Simulation summary

Formula	Space group	System	Functional	Remark	Result	experimental value
MoS4Sn	P-6m2	-	r2SCAN+rVV10	-	calculated widest gap near the Fermi level 0.222 eV; calculated gap between filled and empty levels 0.222 eV	-
ordered In0.25Ga0.75Se0.75S0.25	P3m1	mercury replacing gallium (Hg_Ga) (next to 1 Ga and 3 Se), with 16.7% mercury	r2SCAN+D3(BJ)	-	calculated widest gap near the Fermi level 0.597 eV; calculated gap between filled and empty levels 0.000 eV	-
Cd3Mg3SeTe5	P3m1	indium replacing cadmium (In_Cd) (site 2 of 3), with 11.1% indium	PBEsol+D3(BJ)	-	calculated widest gap near the Fermi level 0.773 eV; calculated gap between filled and empty levels 0.000 eV	-
zinc telluride	-	silver replacing zinc (Ag_Zn), 1/16 substitution	GGA-PBE	-	calculated widest gap near the Fermi level 1.254 eV; calculated gap between filled and empty levels 0.000 eV	undoped ZnTe (F-43m): band gap 2.3 eV (bulk)
NaLiNb2O6	R3	neutral Na-on-Li antisite, 40-atom cell	GGA-PBE	-	calculated widest gap near the Fermi level 3.150 eV; calculated gap between filled and empty levels 3.150 eV	-
ordered MoS1.25Se0.75	Pm	neutral selenium-on-sulfur antisite defect (Se_S) (site 1 of 5), 24-atom host supercell	HSE06	-	calculated widest gap near the Fermi level 1.174 eV; calculated gap between filled and empty levels 1.174 eV	-
coesite (silicon dioxide)	-	antimony replacing silicon (Sb_Si) (site 2 of 2), 1/8 substitution	HSE06@PBE	-	calculated widest gap near the Fermi level 3.640 eV; calculated gap between filled and empty levels 1.631 eV; net spin moment of the cell 1 μB; largest spin moment on one atom 0.221 μB	undoped SiO2 (phase not stated): band gap 9.0 eV (300 K)
ordered Sn1.5Ge0.5SiN4	Pm	neutral silicon vacancy defect (Vac_Si) (site 2 of 2), 28-atom host supercell	HSE06	doubtful	calculated widest gap near the Fermi level 0.476 eV	-